Simulation summary

At the DFT-r2SCAN level, a P–Mg defect pair (P_Si–Mg_Si) in α-quartz silica (charge -1, C1 symmetry, atom: the defect's P, with 4 O as neighbours) shows an on-site IFC along the stiffest principal axis (rest of the lattice fixed) of 87.1 eV/Å², a middle eigenvalue of the on-site force-constant matrix with all other atoms held fixed of 56.9 eV/Å² and an on-site force constant along the softest direction (all other atoms fixed) of 55.9 eV/Å².